Simulation summary

compound; functional; formation energy [eV per atom]
perovskite VSmO3; r2SCAN+U; -3.26